First-principles data

When alpha-Ta$_{3}$Ge is calculated with r²SCAN+rVV10, the main component V$_{zz}$ of the tantalum EFG tensor is -22.89 10²¹ V/m², the EFG asymmetry parameter η at Ta is 0.72, the highest nuclear quadrupole resonance (NQR) frequency of ¹⁸¹Ta is 355.39 MHz and the C$_{Q}$(¹⁸¹Ta) is 1754.87 MHz.